Simulation summary

Calculations on the band of the Mo-N stretch of N bonded to two C and Mo (mixed with the skeletal bend at C bonded to three C and N; the lower in wavenumber of 2 such; one mode per cell) at the reacting site after the step N-H* + Mo(NtBu)2(NMe2)2 → N-Mo(NtBu)2(NMe2)* + HNMe2 on β-Si3N4(0001) surface terminated with 6.0 NH2 and 6.0 NH per nm² (1.5 nm² surface cell) with rev-vdW-DF2 (remark: such values missed their lab check in r2SCAN+rVV10; the product may have lower forms; less sure, as it couples to atoms that were held) yield a harmonic frequency of 526 1/cm.
With HSE06-D3(BJ), we obtain for the band of the bend of OH bonded to two Zr (mixed with the antisymmetric Zr-O stretch of OH bonded to two Zr; symmetric Zr-O stretch of OH bonded to two Zr; the 4th highest in wavenumber of 4 such; 5 modes per cell) on hydroxylated (001) surface of monoclinic ZrO2 with 7.5 bridging OH groups per nm² (1.1 nm² surface cell) (remark: such values missed their lab check in r2SCAN+rVV10; less sure, as it couples to atoms that were held) an ω_harm (intensity-weighted mean) of 510 1/cm.
With RPBE at r2SCAN's lattice, we obtain for a complex of an Al dopant on a Si site and a missing C atom in 4H-carborundum (4H polytype, charge -2, Cs symmetry, local vibrational mode: the 3rd highest of 3, mostly of atoms other than the defect's Al, in a phonon gap) (remark: its lab check passed, but had no case like this) a harmonic vibrational frequency of 660 1/cm.
With r2SCAN, we obtain for a complex of an In dopant on a Ga site and interstitial Be in wurtzite gallium mononitride (charge +2, Cs symmetry, local vibrational mode: the 4th highest of 5, in a phonon gap) (remark: its lab check passed, but had no case like this) a harmonic vibrational frequency of 476 1/cm.
With r2SCAN, we obtain for a complex of an O dopant on a S site and a Ti dopant on a Mo site in 2H-molybdenum(IV) sulfide (P63/mmc) (2H polytype, at the measured lattice, charge -2, Cs symmetry, local vibrational mode: the 3rd highest of 3, mostly of atoms other than the defect's O, in a phonon gap) (remark: its lab check passed, but had no case like this) a harmonic vibrational frequency of 262 1/cm.
Calculations on the band of the bend of OH bonded to In and Zn (the lower in wavenumber of 2 such; one mode per cell) at the reacting site before the step O-H* + O-SiH2(NHtBu)* → (O)2SiH2* + tBuNH2 (earlier: SiH2(NHtBu)2 binds at O-H and loses NHtBu as tBuNH2) on a-InGaZnO4 terminated by OH at an areal density of 6.9 nm⁻² (1.2 nm² surface cell) with rev-vdW-DF2 (remark: such values missed their lab check in r2SCAN+rVV10; one small patch, and a learned potential made the glass; less sure, as it couples to atoms that were held) yield a harmonic frequency of 653 1/cm.
With HSE06 at r2SCAN's lattice, we obtain for a complex of a N dopant on an O site and a missing O atom in sapphire (aluminium oxide) (charge 0, C1 symmetry, local vibrational mode: the only one) (remark: its lab check passed, but had no case like this) a harmonic vibrational frequency of 929 1/cm.
With PBEsol, we obtain for the band of the O-H stretch of weakly hydrogen-bonded OH bonded to three La (the lower in wavenumber of 2 such; one mode per cell) at the reacting site before the step O-HfCl3* + H2O → O-HfCl2(OH)* + HCl (earlier: HfCl4 binds at O-H and loses Cl as HCl) on hydroxylated h-La2O3(0001) slab carrying 10.0 OH groups per nm² (1.2 nm² surface cell) (remark: such values missed their lab check in r2SCAN+rVV10; one of several forms of this termination) a harmonic frequency of 3484 1/cm.
With r2SCAN+rVV10, we obtain for the band of the torsion of OH bonded to Si (one mode per cell) at the reacting site after the step O-H* + HfI4 → O-HfI3* + HI on SiO2(101) (α-cristobalite, 4.9 single silanols/nm²) (1.6 nm² surface cell) (remark: such values missed their lab check in r2SCAN+rVV10; the product may have lower forms) a harmonic frequency of 461 1/cm and a harmonic frequency of the deuterated isotopologue (D replacing H) of 329 1/cm.
Calculations on the band of the antisymmetric Al-N stretch of NH bonded to three Al (one mode per cell) at the reacting site after the step N-H* + Hf(NEtMe)4 → N-Hf(NEtMe)3* + HNEtMe on AlN(10-10), with one NH2 on each top Al and one H on each top N (0.9 nm² cell) with rev-vdW-DF2 (remark: the product may have lower forms) yield a harmonic frequency of 669 1/cm.
Calculations on the band of the bend of OH bonded to Si (mixed with the Si-O stretch of OH bonded to Si; 2 modes per cell) at the reacting site before the step O-H* + Hf(NEtMe)4 → O-Hf(NEtMe)3* + HNEtMe on Si(100)-2×1 saturated with one OH and one H per dimer (OH groups aligned on one side of the row) (1.2 nm² surface cell) with r2SCAN+rVV10 yield an ω_harm (intensity-weighted mean) of 900 1/cm and a harmonic frequency of the deuterated isotopologue (D replacing H) of 660 1/cm.
With PBEsol at r2SCAN's lattice, we obtain for Al on Zn's site next to a vacancy of Te in ZnTe (F-43m) (charge +1, Cs symmetry, local vibrational mode: the 2nd highest of 4) (remark: the structure may be metastable in r2SCAN) a vibrational wavenumber in the harmonic approximation using a cell with 64 sites and a single k point of 262 1/cm.
With PBEsol at r2SCAN's lattice, we obtain for a complex of a missing F atom and interstitial H in fluorite calcium difluoride (charge 0, Td symmetry, local vibrational mode: the only one, 3-fold degenerate) (remark: the H fills the vacancy) a harmonic vibrational frequency of 915 1/cm.
With RPBE at r2SCAN's lattice, we obtain for an O dopant on a P site in zinc-blende indium monophosphide (F-43m) (charge +1, Td symmetry, local vibrational mode: the only one, 3-fold degenerate, in a phonon gap) (remark: its lab check passed, but had no case like this) a vibrational wavenumber in the harmonic approximation using a cell with 64 sites and a single k point of 263 1/cm.
With HSE06 at r2SCAN's lattice, we obtain for a complex of a P dopant on a Te site and interstitial H in zinc-blende cadmium(II) telluride (charge 0, C3v symmetry, local vibrational mode: the 3rd highest of 4, 2-fold degenerate) (remark: the structure may be metastable in r2SCAN) a vibrational wavenumber in the harmonic approximation using a cell with 64 sites and a single k point of 289 1/cm.
With rev-vdW-DF2, we obtain for the band of the symmetric N-C stretch of CH3 bonded to N (one mode per cell) at the reacting site after the step SiMe3(NMe2) → SiMe3* + NMe2* on bare β-Ga2O3(010) (1.4 nm² cell) (remark: such values missed their lab check in r2SCAN+rVV10; the product may have lower forms) a harmonic frequency of 882 1/cm.
Calculations on the band of the symmetric Hf-O stretch of O bonded to two Hf (one mode per cell) at the reacting site after the step O-H* + O-HfCl3* → (O)2HfCl2* + HCl (earlier: HfCl4 binds at O-H and loses Cl as HCl) on a-HfO2 terminated by OH at an areal density of 6.7 nm⁻² (1.2 nm² surface cell) with rev-vdW-DF2 (remark: such values missed their lab check in r2SCAN+rVV10; one small patch, and a learned potential made the glass; the product may have lower forms) yield a harmonic frequency of 598 1/cm.
With PBEsol at r2SCAN's lattice, we obtain for a complex of a Ga dopant on a Si site and a P dopant on a Ge site in zinc-blende SiGe (an ordered alloy, charge 0, C3v symmetry, local vibrational mode: the 2nd highest of 4, mainly a stretch of Ga-P, in a phonon gap) (remark: its lab check passed, but had no case like this) a vibrational wavenumber in the harmonic approximation using a cell with 64 sites and a single k point of 290 1/cm.
With r2SCAN, we obtain for W on In's site next to interstitial O in bixbyite In2O3 (Ia-3) (charge +1, C1 symmetry, local vibrational mode: the 4th highest of 5, mostly of atoms other than the defect's O) (remark: its lab check passed, but had no case like this) a harmonic vibrational frequency of 676 1/cm and a harmonic vibrational frequency with ¹⁸O substituted for ¹⁶O at the defect O atom of 673 1/cm.
With HSE06 at r2SCAN's lattice, we obtain for N on C's site next to Si on C's site in C (Fd-3m) (charge -1, Cs symmetry, local vibrational mode: the highest of 2) a harmonic vibrational frequency of 1476 1/cm.
Calculations on the band of the symmetric Ti-O stretch of O bonded to three Ru and Ti (mixed with the Ru-O stretch of O bonded to three Ru and Ti; one mode per cell) at the reacting site after the step Ti(NMe2)4 → Ti(NMe2)3* + NMe2* on Ru(0001) covered by a quarter monolayer of hcp-hollow O in a (2×2) structure (1.0 nm² surface cell) with r2SCAN+rVV10 (remark: such values missed their lab check in r2SCAN+rVV10; the product may have lower forms) yield a harmonic frequency of 597 1/cm and a harmonic frequency of the deuterated isotopologue (D replacing H) of 596 1/cm.
Calculations on the band of the umbrella of CH3 bonded to Si (3 modes per cell) at the reacting site after the step SiMe3Cl → SiMe3* + Cl* on bare TiN(100) surface with no adsorbates (1.2 nm² surface cell) with PBEsol (remark: such values missed their lab check in r2SCAN+rVV10; the product may have lower forms) yield an ω_harm (intensity-weighted mean) of 1241 1/cm.
Calculations on a complex of an Y dopant on a Zr site and interstitial H in tetragonal ZrSiO4 (zirconium(IV) silicate) (I41/amd) (charge 0, C1 symmetry, local vibrational mode: the highest of 4, mainly a stretch of O-H) with r2SCAN (remark: the structure may be metastable in r2SCAN; rough, as the stretch pulls hard on its neighbours) yield a harmonic vibrational frequency of 3224 1/cm, a harmonic frequency with the defect's H replaced by D of 2348 1/cm and a harmonic vibrational frequency with ¹⁸O substituted for ¹⁶O at an O site 0.99 Å from the defect H atom of 3213 1/cm.
With r2SCAN+rVV10, we obtain for the band of the skeletal bend at N bonded to two C and two Ir (mixed with the rock of CH3 bonded to N; the highest in wavenumber of 3 such; one mode per cell) at the reacting site after the step Ti(NMe2)4 → Ti(NMe2)3* + NMe2* on bare Ir(111) surface (1.0 nm² surface cell) (remark: such values missed their lab check in r2SCAN+rVV10; the product may have lower forms) a harmonic frequency of 539 1/cm and a harmonic frequency of the deuterated isotopologue (D replacing H) of 461 1/cm.